Computed values

With r2SCAN+rVV10, we obtain for Sr4As2O (001) (I4/mmm)/La2O3 (0001) (P-3m1) a work of separation per unit area of 0.784 J/m2, a shortest interatomic distance across the interface of 2.43 Å and an interfacial dipole of 0.238 eV.
Calculations on Li2O (110) covered by Ag (001) with r2SCAN+rVV10 yield a metal–substrate distance of 2.36 Å.